When FrLa₂AgS₄ (space group Cmcm, #63) is calculated with r2SCAN+rVV10, the n(Ag 4d) per atom summed over filled states is 9.8, the occupied Ag 4d band centre relative to the VBM is -3.44 eV, the n(La 5d) per atom summed over filled states is 1.7, the n(La 4f) per atom summed over filled states is 0.2, the occupied La 4f band centre relative to the VBM is -1.34 eV and the n(S 3p) per atom summed over filled states is 4.9.
When SrIr₄Si₃ (space group P4/mmm, #123) is calculated with r2SCAN, the n(Ir 5d) per atom summed over filled states is 8.2, the iridium 5d band centre (filled states only, Fermi level at zero) is -3.05 eV, the n(Si 3p) per atom summed over filled states is 2.9 and the silicon 3p band centre (filled states only, Fermi level at zero) is -4.22 eV.
When CaAu₂Bi (space group Fm3̄m, #225) is calculated with r2SCAN, the n(Au 5d) per atom summed over filled states is 9.8, the gold 5d band centre (filled states only, Fermi level at zero) is -4.48 eV, the n(Bi 6s) per atom summed over filled states is 1.9, the bismuth 6s band centre (filled states only, Fermi level at zero) is -11.24 eV, the n(Bi 6p) per atom summed over filled states is 3.8 and the bismuth 6p band centre (filled states only, Fermi level at zero) is -3.37 eV.
We ran r2SCAN+rVV10 on Gd₃BiO₄Br₄ (space group Amm2, #38) and found that its n(Bi 6p) per atom summed over filled states is 1.4, its occupied Bi 6p band centre relative to the VBM is -3.41 eV, its n(O 2p) per atom summed over filled states is 4.9, its occupied O 2p band centre relative to the VBM is -2.32 eV, its n(Br 4p) per atom summed over filled states is 5.4 and its occupied Br 4p band centre relative to the VBM is -1.54 eV.
We ran r2SCAN on YFe₂Al₂C (space group P4/mmm, #123) and found that its n(Y 4d) per atom summed over filled states is 2.3, its yttrium 4d band centre (filled states only, Fermi level at zero) is -2.40 eV, its n(Fe 3d) per atom summed over filled states is 6.8, its iron 3d band centre (filled states only, Fermi level at zero) is -2.74 eV, its n(Al 3p) per atom summed over filled states is 2.2 and its aluminum 3p band centre (filled states only, Fermi level at zero) is -3.18 eV.
We ran r2SCAN on Sc₃Zr₂N₄ (space group C2/m, #12) and found that its n(Sc 3d) per atom summed over filled states is 1.6, its scandium 3d band centre (filled states only, Fermi level at zero) is -3.18 eV, its n(Zr 4d) per atom summed over filled states is 2.6, its zirconium 4d band centre (filled states only, Fermi level at zero) is -3.00 eV, its n(N 2p) per atom summed over filled states is 4.2 and its nitrogen 2p band centre (filled states only, Fermi level at zero) is -4.33 eV.
We ran r2SCAN on K₃NaW₂O₈ (space group C2/c, #15) and found that its n(K 3p) per atom summed over filled states is 6.0, its occupied K 3p band centre relative to the VBM is -10.91 eV, its n(W 5d) per atom summed over filled states is 3.2, its occupied W 5d band centre relative to the VBM is -2.97 eV, its n(O 2p) per atom summed over filled states is 4.9 and its occupied O 2p band centre relative to the VBM is -1.41 eV.
We ran r2SCAN on Gd₆WO₁₂ (space group R3̄, #148) and found that its n(Gd 5d) per atom summed over filled states is 1.2, its occupied Gd 5d band centre relative to the VBM is -2.37 eV, its n(Gd 4f) per atom summed over filled states is 7.1, its occupied Gd 4f band centre relative to the VBM is -2.07 eV, its n(W 5d) per atom summed over filled states is 3.0 and its occupied W 5d band centre relative to the VBM is -4.48 eV.